Computed values

When the W/o-HfO2/W stack in short circuit ((001)-oriented Pca2_1 film, (110)-oriented metal) (8 cation planes thick, bcc W strained to fit the film, abrupt single-domain model, polarization counted from cubic fluorite, with 1 O removed for each outermost cation at its top interface, at the bottom electrode) is calculated with TASK on r²SCAN+rVV10 geometries (remark: the same calculation in r2SCAN+rVV10 missed its lab check; includes any change in the interface's bonding), the switching-induced shift of the electron injection barrier (P away from minus toward the electrode) is -0.81 eV.

When a shorted capacitor of polar (Pca21) Hf0.5Zr0.5O2 (001) between W(111) electrodes (8 cation planes thick, ordered alloy, bcc W strained to fit the film, abrupt single-domain model, polarization counted from cubic fluorite) is calculated with TASK on r²SCAN+rVV10 geometries (remark: the same calculation in r2SCAN+rVV10 missed its lab check; the electrode is strained by up to 6.7%; includes any change in the interface's bonding), the switching-induced shift of the electron injection barrier (P away from minus toward the electrode) is -1.01 eV.